First-principles data

Task: estimate the DFT-PBE result for a neutral N vacancy in WTaN2 (P-6m2) (36-atom cell, from the pure elements) (remark: doubtful: it includes the strain energy of another functional's geometry).
Answer: E_form 1.51 eV

Task: estimate the PET-OMAD-S (machine-learned potential) result for the Ag_Cu^× defect (site 6 of 6) in AuAg3Cu8Sn4 (Cm) (32-atom simulation cell, with respect to the elemental phases).
Answer: E_form 0.13 eV

Task: estimate the DFT-PBEsol result for the O_i^× defect in SiO2 (P-1) (supercell size: 36 atoms, chemical potential limit: O-rich).
Answer: E_form 1.96 eV

Task: estimate the DFT-PBEsol result for the V_Al^× defect in ordered Ga0.5Al0.5N (P3m1) (36-atom simulation cell, with respect to the elemental phases) (remark: doubtful).
Answer: E_form 9.66 eV

Task: estimate the r²SCAN+D4 result for the V_Zn^× defect in ordered Mg0.5Zn0.5O (P-4m2) (32-atom simulation cell, with respect to the elemental phases) (remark: doubtful: it includes the strain energy of another functional's geometry).
Answer: E_form 6.76 eV

Q: What does BLYP give for the Sn_i^× defect in CoSn2 (I4/mcm) (supercell size: 24 atoms, chemical potential limit: Sn-rich) (remark: doubtful: it includes the strain energy of another functional's geometry)?
A: The E_form is 7.97 eV.

Q: What does DFT-PBE give for a neutral Au vacancy in L12 Cu3Au (Pm-3m) (32-atom cell, Cu-rich)?
A: The E_form is 1.33 eV.

Task: estimate the SevenNet-l3i5 (machine-learned potential) result for the V_N^× defect (site 5 of 6) in ordered In0.5Ga0.5N (P3m1) (36-atom simulation cell, with respect to the elemental phases).
Answer: E_form 1.82 eV

Q: What does PET-OMAD-S (machine-learned potential) give for the V_N^× defect (next to 3 Al and 3 Ga) in ordered Sc0.5Ga0.25Al0.25N (R3m) (32-atom simulation cell, with respect to the elemental phases)?
A: The E_form is 2.56 eV.

Task: estimate the PET-MAD-S 1.6 (machine-learned potential) result for the V_In^× defect in Ag6InSn (P4/mmm) (32-atom simulation cell, with respect to the elemental phases).
Answer: E_form 1.13 eV

Q: What does DFT-PBEsol give for the V_B^× defect in alpha-MoB2 (supercell size: 24 atoms, chemical potential limit: B-rich)?
A: The E_form is -0.27 eV.

Task: estimate the DFT (LDA) result for the V_Cl^× defect in CsCl (Cmmm) ((110) biaxial strain ε = -3%, 32-atom cell, Cl-rich limit).
Answer: E_form 4.84 eV

Q: What does SevenNet-0+D3(BJ) (machine-learned potential) give for the V_Ga^× defect (site 1 of 2) in ordered In0.25Ga0.25Al0.5N (Cm) (32-atom simulation cell, with respect to the elemental phases)?
A: The E_form is 7.48 eV.

Q: What does PET-OMat-S (machine-learned potential) give for the V_As^× defect (site 4 of 4) in In5NAs4 (Cm) (30-atom simulation cell, with respect to the elemental phases)?
A: The E_form is 1.77 eV.

Task: estimate the DFT-PBEsol result for the F_i^× defect in ScInAl2O6 (R3) (40-atom simulation cell, with respect to the elemental phases).
Answer: E_form 1.75 eV

Q: What does MACE-MPA-0 (machine-learned potential) give for a neutral H interstitial in zinc-blende TiC (F-43m) (32-atom cell, Ti-rich)?
A: The E_form is -0.26 eV.

Task: estimate the rVV10 result for a neutral C vacancy (next to 3 Si) in GeSiC2 (P-6m2) (36-atom cell, from the pure elements) (remark: doubtful).
Answer: E_form 3.90 eV

Task: estimate the DFT (LDA) result for a neutral Mo vacancy (next to 6 S) in MoSTe (P-3m1) (36-atom cell, from the pure elements) (remark: doubtful: it includes the strain energy of another functional's geometry).
Answer: E_form 6.04 eV

Task: estimate the optB86b-vdW result for the S_i^× defect in HfSSe (P3m1) (27-atom simulation cell, with respect to the elemental phases) (remark: doubtful: it includes the strain energy of another functional's geometry).
Answer: E_form 1.64 eV

Q: What does SevenNet-0 (machine-learned potential) give for the V_C^× defect in HfZrCN (P3m1) (36-atom simulation cell, with respect to the elemental phases)?
A: The E_form is 1.64 eV.

Q: What does revTPSS give for the V_Sn^× defect in C15b MgCu4Sn (24-atom simulation cell, with respect to the elemental phases) (remark: doubtful: it includes the strain energy of another functional's geometry)?
A: The E_form is 2.79 eV.

Task: estimate the AM05 result for a neutral H interstitial in Y2TaNbO8 (C2) (24-atom cell, from the pure elements) (remark: doubtful: it includes the strain energy of another functional's geometry).
Answer: E_form 1.67 eV

Task: estimate the DFT-PBE result for a neutral F interstitial in Sc4InN5 (R-3m) (30-atom cell, from the pure elements) (remark: doubtful: it includes the strain energy of another functional's geometry).
Answer: E_form 1.33 eV

Task: estimate the r²SCAN+D4 result for the V_P^× defect in In3PAsSb (Imm2) (30-atom simulation cell, with respect to the elemental phases) (remark: doubtful: it includes the strain energy of another functional's geometry).
Answer: E_form 2.83 eV